a Si vacancy near the heterointerface of Si0.5Ge0.5 coherently grown on Si(001) (4.9 Å into the Si0.5Ge0.5 from interface 1, at a site bonded to 2 Ge + 2 Si) was studied in HSE06 hybrid DFT (remark: one site in one model; shallow levels aren't counted), where its stable charge with the Fermi level at the VBM of Si0.5Ge0.5 equals 0.00 e and its stable charge with the Fermi level at the CBM of Si0.5Ge0.5 equals -2 e.